DFT results

Task: estimate the HSEsol result for rhombohedral ordered Mg$_{0.5}$Zn$_{0.5}$Te (space group R3m, #160).
Answer: mean atomic volume 30.4 A^3/atom